low-density amorphous structure of InGaZnO4 at 5.53 grams per cubic centimetre, O atom (bonded to 1 In and 3 Zn; 2.42 Å from the defect) at interstitial H (charge -1; as H on metal; nearest metals In at 1.9 Å, In at 2.0 Å, Zn at 2.2 Å, Ga at 3.2 Å and Zn at 3.3 Å) | DFT (r2SCAN) (remark: not checked against measurements; a learned potential made the glass; usually not the lowest form at this charge; without the cell's charged background, about 0.2 eV higher per unit of positive charge; with the core hole its sign may differ) | initial-state oxygen 1s core-electron binding energy minus its mean value in the film without defects 0.42 eV | initial-state O 1s core-level binding energy shift relative to the same atom in the defect-free structure -0.35 eV
In-Ga-Zn oxide (amorphous, 1:1:2 metal atomic ratio), O atom (bonded to 3 In and 1 Zn; 3.03 Å from the defect) at an O vacancy (charge 0; the missing O was bonded to 1 Ga and 2 Zn; nearest metals Ga at 1.5 Å, Zn at 1.6 Å, Zn at 1.7 Å, Zn at 3.2 Å and Ga at 3.3 Å) | DFT (r2SCAN) (remark: not checked against measurements; a learned potential made the glass; with the core hole its sign may differ) | initial-state oxygen 1s core-electron binding energy minus its mean value in the film without defects -0.52 eV | initial-state O 1s core-level binding energy shift relative to the same atom in the defect-free structure -0.03 eV
HfO2/SiO2 on Si(001) (model 2), model's only O atom bonded to two Hf and one Si in the amorphous SiO2 on the channel's lower face in a stack | PBEsol on HSE06 geometries (remark: atoms' shifts narrowly missed their lab check; one small model of the interface; includes this model's interface dipole) | initial-state O 1s binding-energy shift (relative to the mean line inside the amorphous SiO2 on the channel's upper face) -0.17 eV
amorphous In-Ga-Zn oxide (In:Ga:Zn = 4:1:1), O atom (bonded to 4 In; 3.13 Å from the defect) at interstitial H (charge -1; as a hydroxyl; nearest metals Zn at 2.3 Å, In at 2.5 Å, In at 2.6 Å, In at 2.6 Å and In at 2.8 Å) | DFT (r2SCAN) (remark: not checked against measurements; a learned potential made the glass; it may ionize in a larger cell; metals trap two of the electrons, and in HSE06 such forms are almost never as stable as charge +1; without the cell's charged background, about 0.2 eV higher per unit of positive charge; with the core hole its sign may differ) | initial-state oxygen 1s core-electron binding energy minus its mean value in the film without defects -0.27 eV | initial-state O 1s core-level binding energy shift relative to the same atom in the defect-free structure 0.06 eV
In-Ga-Zn oxide (amorphous, 2:2:1 metal atomic ratio), O atom (bonded to 2 In and 1 Ga; to 3 In and 1 Ga without the defect; 3.89 Å from the defect) at interstitial H (charge +1; as a hydroxyl; nearest metals In at 2.5 Å, In at 2.7 Å, In at 2.7 Å, In at 2.7 Å and Zn at 2.7 Å) | DFT (r2SCAN) (remark: not checked against measurements; a learned potential made the glass; includes a lasting rearrangement of the glass; without the cell's charged background, about 0.2 eV higher per unit of positive charge; with the core hole its sign may differ) | initial-state oxygen 1s core-electron binding energy minus its mean value in the film without defects 0.10 eV | initial-state O 1s core-level binding energy shift relative to the same atom in the defect-free structure -0.18 eV
amorphous oxide of Ga and Zn in the atomic ratio 1:2, O atom (bonded to 1 Ga and 2 Zn; to 1 Ga and 3 Zn without the defect; 3.48 Å from the defect) at an O vacancy (charge +2; the missing O was bonded to 1 Ga and 2 Zn; nearest metals Zn at 2.5 Å, Zn at 2.5 Å, Ga at 2.9 Å, Ga at 3.1 Å and Ga at 3.4 Å) | DFT (r2SCAN) (remark: not checked against measurements; a learned potential made the glass; includes a lasting rearrangement of the glass; without the cell's charged background, about 0.2 eV higher per unit of positive charge; with the core hole its sign may differ) | initial-state oxygen 1s core-electron binding energy minus its mean value in the film without defects -0.16 eV | initial-state O 1s core-level binding energy shift relative to the same atom in the defect-free structure -0.34 eV
In-Ga-Zn oxide (amorphous, 10:1:1 metal atomic ratio), O atom (bonded to 3 In and 1 Zn; 3.72 Å from the defect) at interstitial H (charge +1; as a hydroxyl; nearest metals Ga at 2.4 Å, In at 2.6 Å, In at 2.9 Å, In at 3.1 Å and In at 3.3 Å) | DFT (r2SCAN) (remark: not checked against measurements; a learned potential made the glass; includes a lasting rearrangement of the glass; without the cell's charged background, about 0.2 eV higher per unit of positive charge; with the core hole its sign may differ) | initial-state oxygen 1s core-electron binding energy minus its mean value in the film without defects 0.43 eV | initial-state O 1s core-level binding energy shift relative to the same atom in the defect-free structure 0.07 eV
amorphous form of In2O3, O atom (bonded to 4 In; 3.02 Å from the defect) at an O vacancy holding two H (charge 0; as two H on metals; the missing O was bonded to 4 In; nearest metals In at 2.1 Å, In at 2.4 Å, In at 2.7 Å, In at 2.8 Å and In at 3.5 Å) | DFT (r2SCAN) (remark: not checked against measurements; a learned potential made the glass; includes a lasting rearrangement of the glass; with the core hole its sign may differ) | initial-state oxygen 1s core-electron binding energy minus its mean value in the film without defects 0.17 eV | initial-state O 1s core-level binding energy shift relative to the same atom in the defect-free structure 0.16 eV
In-Ga-Zn oxide (amorphous, 1:3:6 metal atomic ratio), O atom (bonded to 1 Ga and 3 Zn; 2.67 Å from the defect) at an O vacancy (charge +2; the missing O was bonded to 1 Ga and 3 Zn; nearest metals Zn at 2.2 Å, Ga at 2.5 Å, Zn at 2.6 Å, Zn at 2.7 Å and Zn at 3.4 Å) | DFT (r2SCAN) (remark: not checked against measurements; a learned potential made the glass; without the cell's charged background, about 0.2 eV higher per unit of positive charge; with the core hole its sign may differ) | initial-state oxygen 1s core-electron binding energy minus its mean value in the film without defects 0.57 eV | initial-state O 1s core-level binding energy shift relative to the same atom in the defect-free structure 0.74 eV
amorphous oxide of In and Zn in the atomic ratio 1:1, O atom (bonded to 2 In and 2 Zn; 3.53 Å from the defect) at an O vacancy (charge 0; the missing O was bonded to 1 In and 3 Zn; nearest metals In at 1.5 Å, Zn at 1.7 Å, Zn at 2.4 Å, Zn at 2.4 Å and In at 3.4 Å) | DFT (r2SCAN) (remark: not checked against measurements; a learned potential made the glass; with the core hole its sign may differ) | initial-state oxygen 1s core-electron binding energy minus its mean value in the film without defects 0.09 eV | initial-state O 1s core-level binding energy shift relative to the same atom in the defect-free structure 0.07 eV
amorphous oxide of In and Zn in the atomic ratio 1:2, O atom (bonded to 2 In and 2 Zn; 3.07 Å from the defect) (the higher in shift of 2 such) at interstitial H (charge -1; as a hydroxyl; nearest metals Zn at 2.4 Å, In at 2.4 Å, In at 2.8 Å, Zn at 3.0 Å and In at 3.0 Å) | DFT (r2SCAN) (remark: not checked against measurements; a learned potential made the glass; it may ionize in a larger cell; metals trap two of the electrons, and in HSE06 such forms are almost never as stable as charge +1; without the cell's charged background, about 0.2 eV higher per unit of positive charge; with the core hole its sign may differ) | initial-state oxygen 1s core-electron binding energy minus its mean value in the film without defects 0.28 eV | initial-state O 1s core-level binding energy shift relative to the same atom in the defect-free structure -0.07 eV
In-Ga-Zn oxide (amorphous, 2:3:1 metal atomic ratio), O atom (bonded to 1 In and 2 Ga; 3.66 Å from the defect) at interstitial H (charge +1; as a hydroxyl; nearest metals Ga at 2.4 Å, In at 2.6 Å, In at 2.9 Å, Zn at 3.0 Å and Ga at 3.1 Å) | DFT (r2SCAN) (remark: not checked against measurements; a learned potential made the glass; includes a lasting rearrangement of the glass; without the cell's charged background, about 0.2 eV higher per unit of positive charge; with the core hole its sign may differ) | initial-state oxygen 1s core-electron binding energy minus its mean value in the film without defects 0.70 eV | initial-state O 1s core-level binding energy shift relative to the same atom in the defect-free structure 0.13 eV
amorphous oxide of In and Ga in the atomic ratio 3:1, O atom (bonded to 2 In and 1 Ga; to 3 In and 1 Ga without the defect; 3.72 Å from the defect) at interstitial H (charge +1; as a hydroxyl; nearest metals In at 2.5 Å, In at 2.7 Å, In at 2.7 Å, In at 2.9 Å and In at 3.2 Å) | DFT (r2SCAN) (remark: not checked against measurements; a learned potential made the glass; without the cell's charged background, about 0.2 eV higher per unit of positive charge; with the core hole its sign may differ) | initial-state oxygen 1s core-electron binding energy minus its mean value in the film without defects 0.09 eV | initial-state O 1s core-level binding energy shift relative to the same atom in the defect-free structure -0.33 eV
amorphous In-Ga-Zn oxide (In:Ga:Zn = 3:1:1), O atom (bonded to 3 In and 1 Zn; 3.84 Å from the defect) at an O vacancy holding one H (charge +1; as H on metal; the missing O was bonded to 1 In and 3 Zn; nearest metals In at 2.0 Å, Zn at 2.1 Å, Zn at 2.2 Å, Zn at 2.7 Å and Zn at 3.2 Å) | DFT (r2SCAN) (remark: not checked against measurements; a learned potential made the glass; without the cell's charged background, about 0.2 eV higher per unit of positive charge; with the core hole its sign may differ) | initial-state oxygen 1s core-electron binding energy minus its mean value in the film without defects 0.46 eV | initial-state O 1s core-level binding energy shift relative to the same atom in the defect-free structure -0.04 eV
In-Ga-Zn oxide (amorphous, 1:4:1 metal atomic ratio), O atom (bonded to 1 In and 2 Ga; 2.78 Å from the defect) at an O vacancy (charge +2; the missing O was bonded to 1 In and 2 Ga; nearest metals In at 2.2 Å, Ga at 2.7 Å, Ga at 2.8 Å, In at 3.3 Å and Ga at 3.5 Å) | DFT (r2SCAN) (remark: not checked against measurements; a learned potential made the glass; without the cell's charged background, about 0.2 eV higher per unit of positive charge; with the core hole its sign may differ) | initial-state oxygen 1s core-electron binding energy minus its mean value in the film without defects -0.21 eV | initial-state O 1s core-level binding energy shift relative to the same atom in the defect-free structure -0.44 eV
In-Ga-Zn oxide (amorphous, 3:1:2 metal atomic ratio), O atom (bonded to 1 Ga and 3 Zn; 3.15 Å from the defect) at interstitial H (charge -1; as a hydroxyl; nearest metals Ga at 2.5 Å, In at 2.8 Å, Zn at 2.8 Å, Zn at 3.2 Å and Ga at 3.3 Å) | DFT (r2SCAN) (remark: not checked against measurements; a learned potential made the glass; it may ionize in a larger cell; metals trap two of the electrons, and in HSE06 such forms are almost never as stable as charge +1; without the cell's charged background, about 0.2 eV higher per unit of positive charge; with the core hole its sign may differ) | initial-state oxygen 1s core-electron binding energy minus its mean value in the film without defects 0.53 eV | initial-state O 1s core-level binding energy shift relative to the same atom in the defect-free structure 0.00 eV